| compound | system | functional | remark | vertical photoluminescence energy for hole capture at charge -1 [eV] |
|---|---|---|---|---|
| monoclinic HfO2 | F_O–Lu_Hf center, on the O site with 3 Hf neighbours at a mean 2.08 Å, net spin 0 μB at charge 0 and 1 μB at charge -1 | HISS | depends on the cell's size; the host also self-traps holes; such values missed their lab check | 5.26 |